First-principles data

| formula | space group | functional | calculated band gap [eV] |
|---|---|---|---|
| B2CO5 | Cmc21, #36 | HSE06 | 9.47 |
| OsSe6 | C2/c | r²SCAN+rVV10 | 0.00 |
| CoTeO3 | R-3 | r²SCAN+U+rVV10 | 2.60 |
| LiBC7 | Pnma, #62 | r2SCAN | 0.35 |
| YThAu2AlSn | P-4m2 | HSE06 | 0.42 |
| NbO(PO4) | Pnma | HSE06 | 4.85 |
| LiFeO2 (lithium iron(III) oxide) | Pna21, #33 | r²SCAN+U | 3.54 |
| PdSiS3 | C2/m, #12 | HSE06 | 2.31 |
| SnSrNa2Se4 | I-42m, #121 | HSE06 | 2.76 |
| W3O5 | P-1 | r2SCAN | 0.19 |
| TaLu2LiO6 | Pmn21, #31 | an optimally tuned hybrid with spin-orbit coupling | 6.75 |
| MnInO2(BO3) | P21/c | r²SCAN+U | 1.13 |
| ZrSc2Y2P3 | C2/m, #12 | r²SCAN+rVV10 | 0.00 |
| AlNaTe2 | P3121, #152 | HSE06 | 2.89 |
| LaBi3O6 | P21 | r²SCAN+rVV10 | 3.22 |
| In3MoO6 | Ia-3 | HSE06 | 1.16 |